Calculations on Ga incorporated on the Sn sublattice (site 2 of 2) in Ca9Sn3O2 [P-3m1] (1 out of 6) with HSE06 hybrid DFT (remark: doubtful: it includes the strain energy of another functional's geometry) yield a ΔE_sub of 1.61 eV.

Calculations on CaLaCo4As4 [P4/mmm] with DFT-LDA yield a DOS within ~0.2 eV of EF of 0.603 states/eV per atom, a spin polarization near the Fermi level of 7.44 % and a largest atomic spin magnetic moment of 0.680 μ_B.

With HSEsol, we obtain for Cs2NaCrF6 (110) [Fm-3m] (9.2 Å thick) a theoretical band-gap energy of 4.98 eV.

Calculations on Ti4GaGeN2 [P-6m2] with PET-OMAD-S (machine-learned potential) yield an elastic stiffness c44 of 120.5 GPa, a ν (Hill average) of 0.241, a polycrystalline P-wave velocity of 6.911 km/s, a S-wave velocity of the polycrystalline material of 4.036 km/s and a Debye temperature (elastic) of 573.4 K.

Calculations on LiFeAl2O6 (010) [C2/m] (16.8 Å thick) with DFT (PBEsol) (remark: not the ground state) yield an E_surf of 1.47 J/m^2.

Calculations on TaSn3SSe7 [P3m1] with optB88-vdW yield a DOS within ~0.4 eV of EF of 0.210 states/eV per atom.

Calculations on a neutral S-on-Te antisite (site 1 of 2) in Zn4SSeTe2 [R3m] (32-atom simulation cell) with r2SCAN meta-GGA yield a theoretical largest spacing between adjacent energy levels near the Fermi level of 0.914 eV and a theoretical E_LUMO − E_HOMO of 0.914 eV.

Calculations on a neutral As-on-Ga antisite (next to 3 As and 1 Sb) in InGaAsSb [P1] (vs. pure elements, 32 atoms/cell) with PET-OMat-S (machine-learned potential) yield an energy of formation of 1.24 eV.

Calculations on NiCu2Zn3 [P4/mmm] with DFT-LDA yield an E_form of -0.18 eV atom⁻¹.

With EAM (force field), we obtain for Ta4FeCo [I422] a lowest zone-center optical phonon frequency (negative if imaginary) of 71.09 cm⁻¹.

Calculations on the (10-10) surface of TaCo [P63/mmc] (12.9 Å film) with DFT (PBEsol) yield a work function Φ of 4.51 eV.

Calculations on Pt3Ag [P-6m2] with DFT (PBEsol) yield a DOS within ~0.4 eV of EF of 1.136 states/eV per atom.